First-principles data

r2SCAN+rVV10 predicts that Y₂BiO₂ (space group I4/mmm) has a total magnetic moment per atom of 0.00 Bohr magnetons per atom. DFT-r2SCAN predicts that Na₂ZrF₆ (space group Pmn2₁) has a total magnetic moment per atom of 0.00 Bohr magnetons per atom.